With r2SCAN, we obtain for a neutral copper-on-gallium antisite defect (4-fold site) in Ca3Cu8Ga3 in P-1 (relative to the pure elements, supercell of 28 atoms) an E_f of 0.72 eV.
With MS0, we obtain for a neutral lead-site vacancy (next to 3 S) in Pb5ZnS5Te in P1 (relative to the pure elements, supercell of 24 atoms) (remark: doubtful: it includes the strain energy of another functional's geometry) an E_f of 2.20 eV.
With r2SCAN, we obtain for a neutral ruthenium-on-magnesium antisite defect in MgTaRuCo in F-43m (relative to the pure elements, supercell of 32 atoms) (remark: doubtful: it includes the strain energy of another functional's geometry) an E_f of 1.40 eV.
Calculations on a neutral arsenic-on-antimony antisite defect (next to 4 In) in InAlAsSb in P3m1 (relative to the pure elements, supercell of 32 atoms) with SCAN+rVV10 (remark: doubtful: it includes the strain energy of another functional's geometry) yield an E_f of -0.43 eV.